1. ordered Cs2SnCl2I0.5Br1.5 (space group Amm2, #38): DFT (PBEsol) enthalpy of formation -1.58 eV atom⁻¹
2. ordered Al0.5Ga1.5Se2Te (space group Cm, #8): DFT (PBEsol) enthalpy of formation -0.49 eV atom⁻¹
3. As1 Ge1 S3 (space group C2/m, #12): DFT-LDA enthalpy of formation -0.29 eV atom⁻¹
4. Ru1 Ti3 Zn2 (space group I4/mmm, #139), I4/mmm chemical order, 67% hetero-pairs: r2SCAN meta-GGA enthalpy of formation -0.38 eV atom⁻¹
5. S5 Se1 Te1 Zn7 (space group R3m, #160): HSE06 hybrid DFT enthalpy of formation -0.85 eV atom⁻¹
6. Fe1 Ni1 (space group R-3m, #166): RPA@PBEsol (remark: doubtful: it includes the strain energy of another functional's geometry) enthalpy of formation 0.00 eV atom⁻¹
7. Y4AgZn (space group P4/mmm): AM05 (remark: doubtful: it includes the strain energy of another functional's geometry) enthalpy of formation -0.19 eV atom⁻¹
8. Ge3Sb2Se2Te4 (space group R3m): r²SCAN+rVV10 enthalpy of formation -0.09 eV atom⁻¹